Calculated properties

1. KYSn2O6 (P4/mmm): TPSS (remark: doubtful: it includes the strain energy of another functional's geometry) formation energy per atom -2.10 eV/atom
2. SnCuO2 (P4mm, tetragonal): PBEsol+D3(BJ) (remark: doubtful: it includes the strain energy of another functional's geometry) formation energy per atom -0.80 eV/atom
3. Sr2Pr2Fe4O11 (Cmmm, orthorhombic): PBE+U formation energy per atom -2.58 eV/atom
4. P5Br2 (R-3m, rhombohedral): SCAN (remark: doubtful: it includes the strain energy of another functional's geometry) formation energy per atom 0.23 eV/atom